compound  theory  shortest bond from adsorbate C to surface Pt [Å]  longest C-C bond length within the adsorbate [Å]  C-O bond length within the adsorbate [Å]
CCHCHC(O)CCHCHC adsorbed on Pt(111)  rev-vdW-DF2  1.98  1.55  1.22